Calculated properties

MgZnGa2O5 (magnesium zinc gallium oxide) (P1), non-spin-polarized by r²SCAN+U → theoretical least direct gap 2.66 eV